crystal, symmetry, system, method, net magnetization [μ_B/atom]
trigonal VMo3S4Se4, P3m1, "(0001) biaxial strain, ε = +1%", PBE+D2, 0.07
orthorhombic MnCrTe2, Pnnm, -, LDA, 0.00
tetragonal FeTiLa2O6, P4/mmm, -, LDA+U, 0.41
Fe4WTeO12, Cmmm, on the lattice of Fe4TeSeO12, HSEsol, 0.22